Simulation summary

a-SiO₂ slab with 4.1 surface OH per nm², tetrakis(dimethylamido)hafnium adsorbed on a full inhibitor layer of trimethoxy(phenyl)silane (bound by SiPh(OMe)3 + H* → SiC8H11O2* + CH4O; 2.1 per nm²), 1.45 nm² cell, gas at 10 Pa by transition-state theory on r²SCAN+rVV10 (remark: not checked against measurements; one patch of a glass that a learned potential made; the slab has a lower form; with estimated vibrations) => log10(equilibrium coverage) of the molecularly adsorbed species at 250 °C, as a fraction of sites and with reactions neglected -7.7
alpha-aluminium oxide, iron interstitial (Feᵢ), charge 0, spin 1, about S6 symmetry, nucleus: Al with 6 O at 1.84 to 1.98 Å, 3.68 Å from the atom with the most spin, mean of 6 alike by PBEsol on HSE06 geometries => ²⁷Al nuclear quadrupole coupling constant (NQCC) -3.21 MHz, spin density integrated over the atom's Voronoi cell 0.002 electrons